Computed values

formula  space group  system  theory  remark  isotropic part of the zinc-67 hyperfine coupling [MHz]  axial component (A∥ − A_iso)/2 of the ⁶⁷Zn hyperfine tensor [MHz]
diamond cubic Si  Fd-3m  Zn at a substitutional site, charge -1, spin 1/2, about Cs symmetry, nucleus: Zn with 4 Si at 2.35 to 2.50 Å, part of the defect, 2.5 Å from the atom with the most spin  r²SCAN on HSE06 geometries  the isotropic part lacks core polarization  -11.2  9.54
4H-SiC  -  substitutional Zn impurity at the Si site, 4H polytype, charge -1, spin 1/2, on the hexagonal site of Si, about Cs symmetry, nucleus: Zn with 4 C at 2.00 to 2.17 Å, part of the defect, 2.17 Å from the atom with the most spin  PBEsol on HSE06 geometries  a mean over unlike nuclei or directions; the isotropic part lacks core polarization  -12.5  9.42
InGaZnO4  P2/m  interstitial N, Ga and Zn ordered in rows, charge +2, spin 1/2, about Cs symmetry, nucleus: Zn with 3 O at 1.94 to 1.96 Å, 2.99 Å from the atom with the most spin, mean of 2 alike  DD-PBE0 on HSE06 geometries  the isotropic part lacks core polarization  5.69  0.51
wurtzite ZnO  P63mc  Mn on Zn's site, charge +1, spin 2, about Cs symmetry, nucleus: Zn with 4 O at 1.96 to 2.02 Å, 3.27 Å from the atom with the most spin, mean of 2 alike  DD-PBE0 on HSE06 geometries  the isotropic part lacks core polarization  1.07  0.14
β-Si3N4  -  substitutional Zn impurity at the Si site, charge 0, spin 1, about Cs symmetry, nucleus: Zn with 4 N at 1.89 to 1.99 Å, part of the defect, 1.95 Å from the atom with the most spin  PBEsol on HSE06 geometries  the isotropic part lacks core polarization  -11.4  -0.70
sinoite (Si2N2O)  -  substitutional Zn impurity at the Si site, charge -1, spin 1/2, about C1 symmetry, nucleus: Zn with 1 O at 1.85 Å and 3 N at 1.91 to 2.03 Å, part of the defect, 2.03 Å from the atom with the most spin  hybrid DFT (HSE06)  the isotropic part lacks core polarization  -15.3  -3.06